Crystal  Space group  Case  Method  Remark  Solute relaxation volume [Å³ per solute atom]  Impurity moment μ_imp [Bohr magnetons]
barium rhodium niobium oxide Ba4Rh3NbO12  R-3m  dilute Cu dopant  r2SCAN meta-GGA  it replaces Rh  0.4  0.9